Calculated properties

Compound	Symmetry	Functional	E_f [eV per atom]
orthorhombic MoRuP	Pnma	r²SCAN	-0.56
monoclinic ZnPSeS2	C2/m	r²SCAN	-0.47
tetragonal ordered CdTe0.2Se0.8	I-4	r2SCAN+rVV10	-0.68
tetragonal Zr4CoAg	P4/mcc	r²SCAN	-0.09